Simulation summary

Crystal, System, Method, Remark, Result
"hydroxylated α-cristobalite SiO2(101) (single silanols, 4.9 OH/nm²)", "Se atom (in C6H17HfN2Se; bonded to H and Hf; accepting an H bond from O) of the adsorbed product of the step O-Hf(NEtMe)3* + H2Se → O-Hf(NEtMe)2(SeH)* + HNEtMe (earlier: Hf(NEtMe)4 binds at O-H and loses NEtMe as HNEtMe), at a coverage of 0.61/nm²", r²SCAN+rVV10, the product may have lower forms, "bond distance R(Se–H) 1.47 Å; bond distance R(Se–Hf) 2.64 Å; length of the hydrogen bond accepted from oxygen, measured between H and the acceptor 2.27 Å; vertical distance above the highest heavy atom of the adsorbate-free surface 2.0 Å"
"CoSi2(111) (bare, Si-Co-Si termination)", "Se atom (in HSe; bonded to H, and to Si and Co of the surface) of reacted H2Se (split into HSe (on Co and Si) and H (on Co)), at a coverage of 0.91/nm²", r²SCAN+rVV10, other products may be lower, bond distance R(Se–H) 1.48 Å; bond length between adsorbate Se and surface Si 2.36 Å; bond length between adsorbate Se and surface Co 2.45 Å; vertical distance above the highest heavy atom of the adsorbate-free surface 1.8 Å